r2SCAN+rVV10 predicts that Ag₂MoBr₆ in R3̄ (uniaxial strain ∥ [112̄0]: +1%) has a V/N of 27.0 Å³ per atom. WC gives Pt2In in P63/mmc (+1% biaxial strain in the (0001) plane) a V/N of 17.1 Å³ per atom. DFT-PBEsol gives ordered MgSe₀.₈Te₀.₂ in R3m a V/N of 27.5 Å³ per atom. DFT-r2SCAN gives Sn₄Ge₁₀SiC in P1 (biaxial ε∥ = -0.75%, (001) plane) a V/N of 23.5 Å³ per atom. DFT-PBEsol gives Mg₃CdPbSeTe₄ in Cm a V/N of 34.4 Å³ per atom. DFT-PBEsol gives Li₂Ba₂BiSb in Imma (biaxial ε∥ = -1%, (001) plane) a V/N of 30.3 Å³ per atom. HSE06+D3 gives C₃I₃N₃ in R3̄c (at 3 gigapascals) a V/N of 19.2 Å³ per atom. DFT-r2SCAN gives TbAgS2 in R-3m a V/N of 21.4 Å³ per atom. DFT-r2SCAN gives CaCuOSe in P4/nmm a V/N of 20.0 Å³ per atom. HSE06+D3 predicts that XeF₃ in P2₁/c has a V/N of 19.9 Å³ per atom. SevenNet-0 (machine-learned potential) gives TiAgPtAl in I4̄m2 a V/N of 15.9 Å³ per atom. DFT-r2SCAN predicts that BaRuPtO6 in P-31m has a V/N of 15.1 Å³ per atom.